DFT results

CrO5Ti2 (space group Pmma) by r2SCAN+U => magnetization M 0.00 μB/atom
Ca2CuO3 (space group Cmcm) by r2SCAN => magnetization M 0.00 μB/atom
Li5ZnSnSb (space group P-6m2) by r2SCAN+rVV10 => magnetization M 0.00 μB/atom
Sr2Pd2Al (space group Fdd2) by PBE => magnetization M 0.00 μB/atom
F4Na2Zn (space group P2/c) by r2SCAN => magnetization M 0.00 μB/atom
CrO6TeYb (space group P-42_1m) by r2SCAN+U => magnetization M 0.00 μB/atom
calcite-type AlBO3 by r2SCAN => magnetization M 0.00 μB/atom
FeK2O4Zn (space group I-4) by r2SCAN => magnetization M 0.00 μB/atom